RPBE//rev-vdW-DF2 run on reaction Ta(NH3)Cp(CO)* → TaCp(CO)* + NH3* on N-terminated ε-TaN(10-11) (remark: the barrier may be far too high, as the path may not begin at the reactant's lowest pose; the top lies below the separated reactants or products) finished: energy barrier for the surface reaction from the adsorbed initial state = -0.10 eV
HSE06 on r2SCAN geometries run on Si (No. 227), (111) nanotwin three interplanar spacings thick, upper and lower faces combined (remark: not checked against measurements) finished: fault energy per unit area = 38.8 mJ/m²
r2SCAN on r2SCAN+rVV10 geometries run on bare NiAl (110) substrate, C atom (bonded to 2 O and C, and to Ni of the surface) of intact adsorbed CF3COOH, at a coverage of 1.08/nm² finished: Bader atomic charge q(C) in the electronic ground state = 0.84 e, final-state partial charge on C from Bader analysis, including the charge of the core hole = -0.01 e, increase in the adsorbate's Bader electron population with the core hole (an overestimate of the charge transfer) = 0.67
HISS run on O-vacancy defect near the interface of an amorphous HfO2 film on amorphous Al2O3, mixed Al/Hf coordination (1 Al, 2 Hf), 1.7 Å inside a-HfO2 from interface 2, EF at the top of the a-HfO2 valence band, μ set by molecular O2 (remark: one site in one model; not checked against measurements) finished: formation energy, charge state 0 = 6.98 eV